First-principles data

| Crystal | Symmetry | System | Method | Remark | Result |
|---|---|---|---|---|---|
| boron nitride | F4̄3m | substitutional calcium on the boron site | r2SCAN with HSE06 band edges | a further charge may be stable; this method missed its lab check | highest stable charge state 1 e; lower end of the stable charge-state range -1 e |
| Aurivillius-phase strontium bismuth tantalate | Cmc2₁ | substitutional boron on the strontium site | DD-RSH-CAM | this method missed its lab check | highest stable charge state 1 e; lower end of the stable charge-state range 0.00 e |
| ordered In₀.₂₅Al₀.₇₅As | P4̄3m | substitutional copper on the aluminum site, atomically ordered alloy | r2SCAN with HSE06 band edges | this method missed its lab check | highest stable charge state 0.00 e; lower end of the stable charge-state range -2 e |
| B3 aluminum phosphide | - | substitutional gold on the aluminum site | r2SCAN with HSE06 band edges | a further charge may be stable | highest stable charge state 1 e; lower end of the stable charge-state range -2 e |
| ordered In₀.₅Al₀.₅P | P4̄m2 | carbon in an interstitial position | r2SCAN with HSE06 band edges | a lower state may be missing; a charge may not be stable | highest stable charge state 2 e |
| cubic strontium titanate | - | substitutional selenium on the oxygen site | r2SCAN with HSE06 band edges | a further charge may be stable | highest stable charge state 4 e; lower end of the stable charge-state range 0.00 e |
| ordered Sc₀.₁₂₅Al₀.₈₇₅N | Cm | substitutional cerium on the scandium site, atomically ordered alloy | HSE | a charge may not be stable; a further charge may be stable; not checked against measurements | highest stable charge state 1 e |
| ordered Mg₀.₁₂₅Zn₀.₈₇₅Se | F4̄3m | substitutional potassium on the zinc site, alloy with ordered site occupancy, 4b crystallographic site with 4 adjacent selenium atoms, 2.47 Å away on average | HSE | a lower state may be missing; a further charge may be stable; not checked against measurements | highest stable charge state 1 e; lower end of the stable charge-state range -1 e |